DFT results

Compound & Case & Method & Largest C-In-P angle [degrees] \\
\hline
gaseous InMe3(PH3)⁺ & doublet, cation of: trimethyl(phosphine)indium & ωB97X-D3(BJ) & 102 \\